[LDA] a 5-layer stack of BN in Ab Bc Ca Bc Ab stacking, sites lettered from the bottom, anions in capitals (remark: not checked against measurements; the LDA lacks long-range dispersion): per-interface interlayer cohesive energy = 10.28 meV Å⁻²
[optB86b-vdW] a parallel bilayer of WSi2N4 sliding from AbBcBbA BcCaCcB to AbBcBbA CaAbAaC stacking, sites lettered from the bottom, anions in capitals (remark: not checked against measurements; sensitive to the choice of valence shells): energy per unit area required to separate the layers = 27.27 meV Å⁻², sliding energy barrier = 11.82 meV per unit cell, energy barrier per unit area for interlayer sliding = 1.613 meV Å⁻², maximum interlayer shear stress = 481 MPa
[LDA] a 5-layer stack of MoS2 in AbA CaC BcB CbC BcB stacking, sites lettered from the bottom, anions in capitals (remark: not checked against measurements; the LDA lacks long-range dispersion): per-interface interlayer cohesive energy = 12.73 meV Å⁻²
[r²SCAN+rVV10] 5L-WS₂ in the AbA-BcB-AbA-BcB-AbA configuration, stacking notation starts at the bottom, capitals mark anions (remark: not checked against measurements): per-interface interlayer cohesive energy = 22.31 meV Å⁻²
[r²SCAN+rVV10] BN/Ga₂Se₃ heterobilayer with polar α-In₂Se₃-type Ga₂Se₃, √7×√7 on √3×√3 cells, rotated by 11°, the polar layer strained to fit, the polar layer's dipole towards BN, which lies on its fourfold side (remark: not checked against measurements): energy per unit area required to separate the layers = 14.34 meV Å⁻², d_int (distance between the layers' facing atomic planes) = 3.490 angstrom, ΔV (vacuum above minus vacuum below) = 1.372 V, electron transfer to BN from the polar layer = -4.91 ×10¹² cm⁻²
[optB86b-vdW] antiparallel bilayer of CdI2-type ZnCl2 on H-MoTe2 sliding from AbA BaC to AbA CbA stacking, bottom-up stacking notation, uppercase anions, strained into a commensurate 1×1 cell (remark: not checked against measurements; sensitive to the choice of valence shells): interlayer binding energy E_b (AbA BaC stacking) = 19.07 meV Å⁻², barrier height ΔE for sliding out of the AbA BaC registry = 13.82 meV per unit cell, sliding barrier per area (initial stacking AbA BaC) = 1.283 meV Å⁻², sliding barrier (out of AbA CbA stacking) = 7.22 meV per unit cell, peak interlayer shear stress on sliding from AbA BaC stacking = 288 MPa
[LDA] 5-layer stack of WSe2 in AbA BcB CbC BaB AcA stacking, stacking notation starts at the bottom, capitals mark anions (remark: not checked against measurements; the LDA lacks long-range dispersion): per-interface interlayer cohesive energy = 12.69 meV Å⁻²
[optB86b-vdW] bilayer of MoSSe (S-Mo-Se from the bottom) on MoSe2 sliding from AbA BcB to AbA CaC stacking, bottom-up stacking notation, uppercase anions, strained into a commensurate 1×1 cell (remark: not checked against measurements; sensitive to the choice of valence shells): interlayer binding energy (in AbA BcB stacking) = 25.56 meV/Å², sliding barrier (out of AbA BcB stacking) = 20.57 meV per unit cell, sliding barrier per area (out of AbA BcB stacking) = 2.240 meV/Å², barrier height ΔE for sliding out of the AbA CaC registry = 13.55 meV per unit cell, peak interlayer shear stress (out of AbA BcB stacking) = 576 MPa
[rev-vdW-DF2] stack of α-In2Se3-type In2S3 (fourfold side up), α-In2Se3-type In2S3 (fourfold side down) and α-In2Se3-type In2S3 (fourfold side down) (bottom to top) in AcBbA BaAcB AbBcA stacking, stacking notation starts at the bottom, capitals mark anions (remark: not checked against measurements; rough, as the gap is nearly or fully closed): per-interface interlayer cohesive energy = 16.05 meV Å⁻², potential step (top vacuum minus bottom vacuum) = -1009.8 mV, OOP 2D polarization (positive when pointing up) = -8.941 pC/m
[rev-vdW-DF2] MoS₂/Al₂Se₃ heterobilayer with polar α-In₂Se₃-type Al₂Se₃, (2×2)/(√3×√3)R30° supercell, polar layer strained to match, polarization pointing away from MoS₂ on its octahedral side (remark: not checked against measurements): energy per unit area required to separate the layers = 16.81 meV Å⁻², d_int (distance between the layers' facing atomic planes) = 3.380 angstrom, ΔV (vacuum above minus vacuum below) = -1.896 V
[rev-vdW-DF2] an antiparallel bilayer of PtSe2 sliding from AbC AcB to AbC BaC stacking, at +2% biaxial strain, sites lettered from the bottom, anions in capitals (remark: not checked against measurements; sensitive to the choice of valence shells): energy per unit area required to separate the layers = 22.94 meV Å⁻², sliding energy barrier = 33.30 meV per unit cell, energy barrier per unit area for interlayer sliding = 2.681 meV Å⁻², maximum interlayer shear stress = 620 MPa
[optB86b-vdW] HfSe₂-on-GaSe bilayer (parallel, AbbA BcA → AbbA CaB sliding), bottom-up stacking notation, uppercase anions, strained into a commensurate 1×1 cell (remark: not checked against measurements; sensitive to the choice of valence shells): interlayer binding energy (in AbbA BcA stacking) = 20.44 meV/Å², sliding barrier (out of AbbA BcA stacking) = 21.20 meV per unit cell, sliding barrier per area (out of AbbA BcA stacking) = 1.740 meV/Å², sliding barrier (out of AbbA CaB stacking) = 7.63 meV per unit cell, peak interlayer shear stress (out of AbbA BcA stacking) = 351 MPa
[rev-vdW-DF2] bilayer SnSe₂ in antiparallel alignment as it slides from the AbC AcB to the AbC BaC configuration, under -4% biaxial strain, stacking listed bottom to top, anions in uppercase (remark: not checked against measurements; sensitive to the choice of valence shells): energy per unit area required to separate the layers = 18.81 meV Å⁻², sliding energy barrier = 18.31 meV per unit cell, energy barrier per unit area for interlayer sliding = 1.557 meV Å⁻², maximum interlayer shear stress = 369 MPa
[rev-vdW-DF2] a stack of α-In2Se3-type Ga2Se3 (fourfold side down), α-In2Se3-type Ga2Se3 (fourfold side up) and α-In2Se3-type Ga2Se3 (fourfold side up) (bottom to top) in AbBcA BaCcB CbAaC stacking, sites lettered from the bottom, anions in capitals (remark: not checked against measurements; rough, as the gap is nearly or fully closed): per-interface interlayer cohesive energy = 17.02 meV Å⁻², potential step (top vacuum minus bottom vacuum) = 846.6 mV, OOP 2D polarization (positive when pointing up) = 7.496 pC/m
[LDA] antiparallel heterobilayer of SnSe₂ on ZrSe₂ undergoing interlayer sliding from AbC AcB to AbC BaC, bottom-up stacking notation, uppercase anions, strained into a commensurate 1×1 cell (remark: not checked against measurements; the LDA lacks long-range dispersion): interlayer binding energy (in AbC AcB stacking) = 13.49 meV/Å²
[r²SCAN+rVV10] GaSe-type GaTe monolayer on a polar α-In₂Se₃ monolayer, 1×1 on 1×1 cells, the polar layer strained to fit, the polar layer's dipole away from GaSe-type GaTe, which lies on its sixfold side (remark: not checked against measurements): energy per unit area required to separate the layers = 16.51 meV Å⁻², d_int (distance between the layers' facing atomic planes) = 3.200 angstrom, ΔV (vacuum above minus vacuum below) = -1.012 V, electron transfer from the polar layer to GaSe-type GaTe = -7.55 ×10¹² cm⁻²
[LDA] stack of MoSe2, MoSe2 and WSe2 (bottom to top) in AbA BaB CbC stacking, bottom-up stacking notation, uppercase anions, strained into a commensurate 1×1 cell (remark: not checked against measurements; the LDA lacks long-range dispersion): per-interface interlayer cohesive energy = 13.27 meV Å⁻²
[rev-vdW-DF2] monolayer H-MoTe2 on a polar monolayer of α-In2Se3-type Ga2S3, 1×1 on 1×1 cells, the polar layer strained to fit, the polar layer's dipole away from H-MoTe2, which lies on its sixfold side (remark: not checked against measurements): energy per unit area required to separate the layers = 21.37 meV Å⁻², d_int (distance between the layers' facing atomic planes) = 3.200 angstrom, ΔV (vacuum above minus vacuum below) = -1.216 V
[LDA] bilayer SnS₂ in antiparallel alignment as it slides from the AbC AcB to the AbC BaC configuration, under -2% biaxial strain, stacking listed bottom to top, anions in uppercase (remark: not checked against measurements; the LDA lacks long-range dispersion): energy per unit area required to separate the layers = 10.48 meV Å⁻²
[r²SCAN+rVV10] 4-layer stack of MoSi2N4 in AbBcBbA BcCaCcB CaAbAaC AbBcBbA stacking, stacking notation starts at the bottom, capitals mark anions (remark: not checked against measurements): per-interface interlayer cohesive energy = 26.80 meV Å⁻², potential step (top vacuum minus bottom vacuum) = 394.4 mV, OOP 2D polarization (positive when pointing up) = 3.492 pC/m
[r²SCAN+rVV10] MoS₂/α-In₂Se₃ heterostructure (monolayer on polar monolayer), √7×√7 on 2×2 cells, rotated by 19°, the polar layer strained to fit, the polar layer's dipole away from MoS2, which lies on its sixfold side (remark: not checked against measurements): energy per unit area required to separate the layers = 14.93 meV Å⁻², d_int (distance between the layers' facing atomic planes) = 3.330 angstrom, ΔV (vacuum above minus vacuum below) = -1.185 V, electron transfer to MoS₂ from the polar layer = -1.89 ×10¹² cm⁻²
[optB86b-vdW] stack of α-In2Se3 (fourfold side up), α-In2Se3 (fourfold side down) and α-In2Se3 (fourfold side down) (bottom to top) in AcBbA CbBaC AbBcA stacking, stacking notation starts at the bottom, capitals mark anions (remark: not checked against measurements; rough, as the gap is nearly or fully closed): per-interface interlayer cohesive energy = 19.70 meV Å⁻², potential step (top vacuum minus bottom vacuum) = -635.5 mV, OOP 2D polarization (positive when pointing up) = -5.627 pC/m
[rev-vdW-DF2] bilayer HfS₂ in antiparallel alignment as it slides from the AbC AcB to the AbC BaC configuration, under +2% biaxial strain, stacking listed bottom to top, anions in uppercase (remark: not checked against measurements; sensitive to the choice of valence shells): energy per unit area required to separate the layers = 17.03 meV Å⁻², sliding energy barrier = 12.27 meV per unit cell, energy barrier per unit area for interlayer sliding = 1.041 meV Å⁻², maximum interlayer shear stress = 245 MPa
[optB86b-vdW] monolayer WS₂ supported by a polar CuInP₂S₆ monolayer, 2×2 on 1×1, polar layer lattice-matched by strain and polarized toward WS₂, contact on its copper side (remark: not checked against measurements): energy per unit area required to separate the layers = 20.83 meV Å⁻², d_int (distance between the layers' facing atomic planes) = 3.260 angstrom, ΔV (vacuum above minus vacuum below) = 0.415 V